DFT results

We ran r2SCAN+rVV10 on an N atom (in FN; bonded to F, and to 4 Cu of the surface) of reacted NF3 (split into FN (on Cu) and 2 × F (on Cu)) on clean Cu(100) (coverage 0.99 per nm²) (remark: other products may be lower) and found that its bond length N-F is 1.46 Å, its bond length N-Cu (to the surface) is 1.97 Å and its height above the adsorbate-free surface's top heavy atom is 0.9 Å.